Computed values

## cubic Hg7Na in Fm-3m, #225
r²SCAN results
K0: 23 GPa

## monoclinic Ga2S5 in C2/m, #12
rev-vdW-DF2 results
magnetic moment: 0.0 μ_B/atom